Sc_S defect in a free-standing 2H-MoS2 monolayer / r²SCAN+rVV10 (remark: not checked against measurements) / neutral-defect formation energy vs. hcp Sc and α-S 1.72 eV
single Au adatom on 2% biaxially tensile-strained freestanding monolayer 2H-WS2 / rev-vdW-DF2 (remark: not checked against measurements) / zero-charge defect formation energy, bulk fcc gold reservoir 2.53 eV